Hf<sub>2</sub>Ge<sub>2</sub>SeS (P4mm, no. 99) by PBEsol (remark: doubtful: it includes the strain energy of another functional's geometry) -> E<sub>form</sub> -1.09 eV/atom